| Formula | Space group | System | Functional | Remark | A_iso(⁶⁹Ga) [MHz] | b(⁶⁹Ga) (axial hf term, A∥ = a + 2b) [MHz] |
|---|---|---|---|---|---|---|
| wurtzite GaN | P63mc | Be on Ga's site next to Mn on Ga's site, charge -1, spin 2, about Cs symmetry, nucleus: Ga with 4 N at 1.92 to 1.96 Å, 3.23 Å from the atom with the most spin, mean of 2 alike | HSE06 | the isotropic part lacks core polarization | 9.04 | 0.66 |
| beta-Ga2O3 | C2/m | Ca on Ga's site next to Cl on O's site, charge +2, spin 1, on the Ga site with 4 O at a mean 1.84 Å and the O site with 3 Ga at a mean 1.91 Å, about C1 symmetry, nucleus: Ga with 6 O at 1.90 to 2.20 Å, 2.0 Å from the atom with the most spin | HSE06 | the isotropic part lacks core polarization | -25.5 | -0.34 |